Calculated properties

Q: What does DFT-PBE give for the (100) face of Bi<sub>2</sub>OSe<sub>2</sub> (space group No. 129) (t<sub>film</sub> = 4.0 Å)?
A: The electron affinity χ is 4.54 eV.

Task: estimate the HSE06@PBE result for the (10-10) face of magnesium cadmium selenide (MgCdSe<sub>2</sub>) (space group No. 186) (t<sub>film</sub> = 11.2 Å).
Answer: electron affinity χ 4.35 eV

Task: estimate the DFT-PBEsol result for the (11-20) surface of MgInAlO4 (space group R3m) (8.2 Å film).
Answer: electron affinity χ 3.87 eV

Q: What does DFT (LDA) give for the (110) surface of ScGaAlN3 (space group I4mm) (6.5 Å film)?
A: The electron affinity χ is 3.01 eV.

Q: What does HSE06@PBE give for the (11-20) face of MgGeN<sub>2</sub> (magnesium germanium nitride) (space group No. 156) (t<sub>film</sub> = 4.8 Å)?
A: The electron affinity χ is 4.12 eV.

Task: estimate the r2SCAN+D3(BJ) result for a two-dimensional crystal of magnesium tin oxide (MgSn<sub>5</sub>O<sub>6</sub>) (space group No. 25) (1L) (remark: doubtful).
Answer: electron affinity χ 2.64 eV

Task: estimate the DFT-PBEsol result for the (010) surface of ScAlN2 (space group Cm) (5.1 Å film).
Answer: electron affinity χ 2.45 eV

Q: What does DFT-PBE give for the (11-20) face of AlBN<sub>2</sub> (space group No. 156) (t<sub>film</sub> = 4.3 Å)?
A: The electron affinity χ is 3.09 eV.